DFT results

| formula | symmetry | case | functional | remark | result |
|---|---|---|---|---|---|
| Zn/V(110), single adatom at a close-packed step | - | - | transition-state theory on r2SCAN+rVV10 with PBEsol's prefactor | this method missed its lab check on barriers | single-path hop rate of a step-attached adatom along the step foot at 25 °C 2.9e+09 s⁻¹; single-path hop rate of a step-attached adatom along the step foot at 100 °C 1.1e+10 s⁻¹; single-path hop rate of a step-attached adatom along the step foot at 250 °C 5e+10 s⁻¹ |
| H-covered 2×2 InN(0001) with adsorbed N adatoms | - | reaction H* → H(g) (desorption of a radical) at a surface N adatom, 1.30 nm² simulation cell | r2SCAN+rVV10 | - | N–H bond distance prior to dissociation 1.02 Å |
| uncovered (0001) face of ruthenium | - | band of the antisymmetric stretch of H bonded to B and Ru (mixed with the symmetric stretch of H bonded to B and Ru; the lower in wavenumber of 2 such; one mode per cell) at the reacting site after the step BH3 → BH2* + H*, slab model with a cell area of 1.0 nm² | rev-vdW-DF2 | such values missed their lab check in r2SCAN+rVV10; the product may have lower forms | harmonic vibrational wavenumber ν̃ 775 cm⁻¹ |
| La-doped polar orthorhombic Hf0.75Zr0.25O2 (Pca2₁) with La on 6.25% of cation sites and charge-compensating vacancies on 1.56% of O sites | - | cell relaxed to zero stress, single Hf23Zr7La2O63 SQS, lowest-energy polarization inversion path found with no imposed uniformity, 32 f.u. | PBEsol | not checked against measurements | polarization reversal barrier 42.8 meV per formula unit |
| C | Fd-3m | Ag on C's site, net spin 1 μB at charge +2 and 2 μB at charge +1 | DD-r2SCAN | the spin is unsure; such values missed their lab check | FWHM at 0 K of the luminescence from electron capture by a centre of charge +2 0.18 eV |
| individual Ir atom on the (110) surface of Ag | - | - | r2SCAN+rVV10 | the adatom is metastable, as it's lower once it enters or rearranges the surface; functionals disagree on its spin | ΔE_ex (exchange with a surface atom) -0.692 eV |
| the aqueous conversion of [Co(C6H15NO3)(H2O)2]²⁺ (distorted octahedral, quartet, ligand bound by 3 alcohol OH and 1 amine N, protonated at coordinated alcohol O ×3) to [Co(C6H15NO3)(H2O)5]²⁺ (octahedral, quartet, ligand bound by 1 alcohol O, protonated at alcohol O ×2 and amine N) | - | balanced by liquid water; ligand, in any protonation state: triethanolamine | PBE0-D3(BJ)/SMD//B3LYP-D4 with no outer waters | not checked against measurements | standard Gibbs free energy change at 25 °C 38.4 kJ mol⁻¹ |
| silanol-terminated SiO2(101) in the α-cristobalite structure, α_OH = 4.9 OH/nm² (single silanols only) | - | reaction O-Co(C5H5)* + N2H4 → O-Co(NHNH2)* + CpH (co-reactant's ligand exchange; following O-H* + CoCp2 → O-Co(C5H5)* + CpH; the grafted Co is bonded to one O and one OH of the surface), 1.63 nm² simulation cell | ωB97M-V//r2SCAN+rVV10 | r2SCAN+rVV10 missed its lab check on barriers; a lower path may exist; a spin crossing wasn't calculated; its electronic state is in doubt; the reference surface isn't in its lowest form | E_TS − E(separated reactants) 0.86 eV |